First-principles data

| Crystal | Symmetry | System | Method | Remark | Result |
|---|---|---|---|---|---|
| Ca2Pd3Zn | R-3m | Y incorporated on the Ca sublattice, substitution level 1/8 | LDA | doubtful: it includes the strain energy of another functional's geometry | ΔE_sub -0.19 eV |
| Cu4GaGe | C2/m | neutral Ga vacancy, 24-atom cell | MS0 | - | density of states N(E) averaged over approximately EF ± 0.4 eV 0.283 states/eV per atom |